formula & method & remark & hopping barrier on the upper terrace [eV] & hopping barrier along the step's foot [eV] & barrier for descending the step by a hop, from its upper edge [eV] & Ehrlich-Schwoebel barrier by a hop (descent saddle less terrace saddle) [eV] & barrier for descending the step by exchange, from its upper edge [eV] & Ehrlich-Schwoebel barrier by exchange (descent saddle less terrace saddle) [eV] \\
\hline
stepped Ta(110) surface with a single Ti adatom at a close-packed step & RPBE & the same calculation in r2SCAN+rVV10 missed its lab check on barriers; functionals disagree on its spin & 0.227 & 0.327 & 1.306 & 1.058 & 0.580 & 0.333 \\
a single Ag adatom at a close-packed step of Al(100) & RPBE & the same calculation in r2SCAN+rVV10 missed its lab check on barriers & 0.463 & 0.322 & 0.491 & 0.026 & 0.706 & 0.241 \\
a single Fe adatom at a close-packed step of Cu(100) & PBEsol & the same calculation in r2SCAN+rVV10 missed its lab check on barriers & 0.691 & 0.401 & 1.109 & 0.525 & 0.469 & -0.115 \\
a single Sb adatom at an A step (with a square microfacet) of Ni(111) & r²SCAN+rVV10 & this method missed its lab check on barriers & 0.140 & 0.377 & 0.570 & 0.562 & 0.371 & 0.362 \\